Calculated properties

* LaNiGe2 in #63: r2SCAN theoretical density 7.36 g/cm³, energy above the lowest-energy combination of other phases -47 meV per atom, atomisation energy per atom 4.89 eV/atom, density of states at the Fermi energy 0.45 per eV per atom
* In2(CN2)3 in P321: r2SCAN theoretical density 3.81 g/cm³, energy above the lowest-energy combination of other phases 34 meV per atom, atomisation energy per atom 5.13 eV/atom
* ZrB in R-3m: r2SCAN+rVV10 theoretical density 6.13 g/cm³, energy above the lowest-energy combination of other phases 40 meV per atom, atomisation energy per atom 6.91 eV/atom, density of states at the Fermi energy 0.30 per eV per atom; vs measured: ZrB (cubic, Fm-3m): density 6.7 g/cm³ (theoretical density)
* BaLa3Ga4 in #59: r2SCAN+rVV10 theoretical density 5.71 g/cm³, energy above the lowest-energy combination of other phases 26 meV per atom, atomisation energy per atom 4.01 eV/atom, density of states at the Fermi energy 0.56 per eV per atom
* BeSi5As2 in P-4m2: r2SCAN theoretical density 3.18 g/cm³, energy above the lowest-energy combination of other phases 12 meV per atom, atomisation energy per atom 4.24 eV/atom
* K3Cu3W2S7 in P21: r2SCAN theoretical density 3.86 g/cm³, energy above the lowest-energy combination of other phases 37 meV per atom, atomisation energy per atom 4.25 eV/atom
* BaLa6Hf14N21 in #147: r2SCAN theoretical density 11.01 g/cm³, energy above the lowest-energy combination of other phases 19 meV per atom, atomisation energy per atom 6.93 eV/atom, density of states at the Fermi energy 0.27 per eV per atom
* Nb3S4 in #2: r2SCAN+rVV10 theoretical density 5.43 g/cm³, energy above the lowest-energy combination of other phases 36 meV per atom, atomisation energy per atom 5.94 eV/atom, density of states at the Fermi energy 0.26 per eV per atom
* RbY2AgSe4 in #63: r2SCAN+rVV10 theoretical density 5.26 g/cm³, atomisation energy per atom 4.65 eV/atom
* W2Se3S in P63/mmc: r2SCAN+rVV10 theoretical density 8.79 g/cm³, energy above the lowest-energy combination of other phases 1 meV per atom, atomisation energy per atom 5.35 eV/atom
* Zr3Sn2C2 in #166: r2SCAN theoretical density 7.17 g/cm³, atomisation energy per atom 6.28 eV/atom, density of states at the Fermi energy 0.27 per eV per atom
* Ga4Al5Sb9 in I-4m2: r2SCAN+rVV10 theoretical density 4.82 g/cm³, energy above the lowest-energy combination of other phases 3 meV per atom, atomisation energy per atom 3.33 eV/atom